When the (001) surface of Y5Ir2 (C2/c) (3.5 Å film) is calculated with PBEsol, the electronic DOS in a window of about ±0.2 eV centered on the Fermi energy is 1.129 states/eV per atom.
When a slab cut parallel to the (100) plane of Ca$_2$Pd$_2$Bi (about 8 Å thick (on the ordered crystal's own axes), with Sr for the outermost Ca) is calculated with HSE06 (remark: doubtful), the electronic DOS in a window of about ±0.2 eV centered on the Fermi energy is 0.264 states/eV per atom.
When the (11-20) surface plane of AgCu (No. 166) (8.3 Å film) is calculated with r²SCAN (remark: doubtful), the electronic DOS in a window of about ±0.2 eV centered on the Fermi energy is 0.302 states/eV per atom.
We ran r²SCAN on the (110) surface plane of Nb$_3$W$_4$Mo (No. 99) (9.0 Å film) and found that its electronic DOS in a window of about ±0.2 eV centered on the Fermi energy is 0.743 states/eV per atom.
We ran HSE06 on the (10-10) surface plane of CoAl$_5$ (No. 164) (12.1 Å film) and found that its electronic DOS in a window of about ±0.2 eV centered on the Fermi energy is 0.309 states/eV per atom, its DOS spin polarization near E$_F$ is -8.25 % and its maximum site-projected spin moment is 1.780 μB.
When the (010) surface plane of MgSc$_5$N$_6$ (No. 12) (4.7 Å film) is calculated with r²SCAN, the electronic DOS in a window of about ±0.2 eV centered on the Fermi energy is 0.430 states/eV per atom.
When the (100) surface plane of Ru$_3$PtNi$_2$ (No. 51) (3.7 Å film) is calculated with PBEsol (remark: doubtful), the electronic DOS in a window of about ±0.2 eV centered on the Fermi energy is 1.608 states/eV per atom.
We ran LDA on a free-standing 2D crystal of TaPtSe$_3$Te (No. 8) (1 layer) and found that its electronic DOS in a window of about ±0.2 eV centered on the Fermi energy is 0.614 states/eV per atom.
When a slab cut parallel to the (100) plane of CaMgGa$_2$Al (about 11 Å thick, with Ge for the outermost Al) is calculated with HISS, the electronic DOS in a window of about ±0.2 eV centered on the Fermi energy is 0.322 states/eV per atom.
We ran LDA on the (0001) surface plane of RhZn$_2$Ga (No. 194) (11.9 Å film) and found that its electronic DOS in a window of about ±0.2 eV centered on the Fermi energy is 0.474 states/eV per atom.
We ran optPBE-vdW on the (111) surface of Ni8N (Fm-3m) (4.1 Å film) and found that its electronic DOS in a window of about ±0.2 eV centered on the Fermi energy is 1.713 states/eV per atom.
We ran HISS on the (100) surface of LaPtGe3 (I4mm) (4.5 Å film) and found that its electronic DOS in a window of about ±0.2 eV centered on the Fermi energy is 0.344 states/eV per atom.